Calculated properties

DFT (LDA) gives ZrN (space group Fm-3m) (on the lattice of TiN) a bulk elastic modulus of 718 GPa. When unstrained ZrN (cubic rocksalt, Fm-3m) is measured, the bulk modulus is 249 GPa.

PET-MAD-S 1.6+D3(BJ) (machine-learned potential) gives ordered AlSe0.75S0.25 (space group P3m1) a bulk elastic modulus of 33 GPa.

SevenNet-l3i5 (machine-learned potential) predicts that Sn2ZrBa3O9 (space group P4/mmm) has a bulk elastic modulus of 143 GPa.

DFT-PBEsol predicts that ordered Zn0.5Hg0.5S (space group P4/mmm) has a bulk elastic modulus of 90 GPa.